DFT results

According to PET-OMAD-S (machine-learned potential), a (010)-oriented M'-type YTaO4 surface (film thickness 16.6 Å) has a specific surface energy of 0.75 J m⁻².
At the GGA-PBE level, a (0001)-oriented corundum-type In2O3 surface [R-3c] (film thickness 9.7 Å) shows a specific surface energy of 1.05 J m⁻².
At the PET-OMat-S (machine-learned potential) level, the (001) surface of Ta3GeSi5 [C2] (13.3 Å film) shows a specific surface energy of 2.01 J m⁻².
According to GGA-PBE, a (100)-oriented Al2GaAs3 surface [I-4m2] (film thickness 10.0 Å) has a specific surface energy of 0.67 J m⁻².
At the LDA level, a (001)-oriented MnP-type ZrTe surface (film thickness 7.0 Å) (remark: doubtful: it includes the strain energy of another functional's geometry) shows a specific surface energy of 0.98 J m⁻².
According to r²SCAN, the (100) surface of LuRu2Si2 [I4/mmm] (4.2 Å film) has a specific surface energy of 2.37 J m⁻².
At the PBEsol+D3(BJ) level, a (110)-oriented zinc-blende GaP surface [F-43m] (film thickness 5.8 Å) shows a specific surface energy of 1.20 J m⁻². Experiment gives the (110) surface of GaP (F-43m) a surface energy of 1.9 J/m² (zinc-blende, (110) face).
At the PET-OMat-S (machine-learned potential) level, the (100) surface of PtCu2 [I4/mmm] (5.5 Å film) shows a specific surface energy of 1.67 J m⁻².
According to PET-OMAD-S (machine-learned potential), the (11-20) surface of TaNbN2 [P-6m2] (4.4 Å film) has a specific surface energy of 2.51 J m⁻².
At the LDA (VWN) level, the (10-10) surface of hcp Co [P63/mmc] (12.8 Å film) (remark: doubtful: it includes the strain energy of another functional's geometry) shows a specific surface energy of 2.93 J m⁻². Experimentally, Co (β (HCP), P63/mmc) has a mean surface energy of 2.1 J/m².
At the PET-MAD-S 1.6 (machine-learned potential) level, a (001)-oriented ZrTi2N3 surface [Immm] (film thickness 4.6 Å) shows a specific surface energy of 3.32 J m⁻².
At the GGA-PBEsol level, a (10-10)-oriented FePd surface [P6_3/mmc] (film thickness 7.0 Å) shows a specific surface energy of 1.84 J m⁻².
According to GGA-PBEsol, a (0001)-oriented Li3Ga2 surface [R-3m] (film thickness 13.8 Å) has a specific surface energy of 1.97 J m⁻².
According to PBEsol+D3, a (110)-oriented chalcopyrite AgInS2 surface (film thickness 6.2 Å) (remark: doubtful: it includes the strain energy of another functional's geometry) has a specific surface energy of 0.67 J m⁻².
At the PET-OMAD-S (machine-learned potential) level, a (010)-oriented Si2GeN4 surface [P2_1/m] (film thickness 7.4 Å) shows a specific surface energy of 2.55 J m⁻².
At the r²SCAN level, a (110)-oriented Ta3Mo3N4 surface [P4mm] (film thickness 4.3 Å) (remark: doubtful: it includes the strain energy of another functional's geometry) shows a specific surface energy of 2.25 J m⁻².